Within r²SCAN, the recoil ejection of SiF2 from the surface of bare α-quartz SiO2(0001) surface, its dangling bonds closed by Si–O–Si bridges, with HF added (4.9 per nm²) (whole SiF2 group kicked along the outward surface normal, 2 Si–O bonds to the surface, group's Si atom 1.34 Å below the topmost atom, 1.44 nm² cell, 0 K) is found to have a mean length of its Si-O bonds to the surface (before the kick) of 1.60 Å, a mean Si-F bond length within the group (before the kick) of 1.58 Å, a total Bader charge of the group (before the kick) of 1.59 e, a Bader charge of the kicked Si (before the kick) of 3.26 e and a mean Bader charge of the O bonded to it (before the kick) of -1.61 e.